DFT results

We ran HISS on O_i defect in amorphous In-Ga-Zn oxide, cation ratio In:Ga:Zn = 10:1:1 (site forming a peroxide O–O dimer in charge state 0, first O bound to In (2.09 Å) and In (2.24 Å), second to Zn (2.06 Å) and In (2.14 Å)) (remark: a learned potential made the glass; not checked against measurements, and a related check on crystals missed; a single hole may be bound too weakly; one site in one model; a lower form of another sort isn't counted) and found that its correlation energy U including structural relaxation is -1.22 eV.
We ran HSE06 on H interstitial close to the Si(001)/Si$_{3}$N$_{4}$ interface (amorphous Si$_{3}$N$_{4}$ layer, 1.3 Å away from interface 2, bonded to 1 nitrogen when the charge is +1 and to 1 silicon when it is -1) (remark: one site in one model; a lower state of another sort isn't counted; the defect moves or rebonds away from this site; its depth differs with its charge; this method missed its lab check) and found that its U_eff (q = 0) is -2.89 eV.
When N on O's site in amorphous In-Ga-Zn oxide (In:Ga:Zn = 1:1:2) (at an O site originally bonded to Ga at 1.83 Å, Zn at 1.95 Å, Zn at 1.97 Å, Zn at 2.05 Å) is calculated with HSE06 (relaxed in HSE06) (remark: a learned potential made the glass; not checked against measurements, and a related check on crystals missed; one site in one model), the correlation energy U including structural relaxation is 0.28 eV.
We ran HSE06 (relaxed in HSE06) on O interstitial in amorphous In-Zn-O (In:Zn = 1:3) (at a site where it rests at charge 0 as a peroxide ion, with O bonded to Zn at 2.06 Å, Zn at 2.06 Å, In at 2.40 Å, and O bonded to Zn at 1.96 Å, Zn at 2.16 Å, Zn at 2.24 Å) (remark: a learned potential made the glass; not checked against measurements, and a related check on crystals missed; one site in one model; includes a lasting rearrangement of the glass; a lower form of another sort isn't counted) and found that its correlation energy U including structural relaxation is -1.81 eV.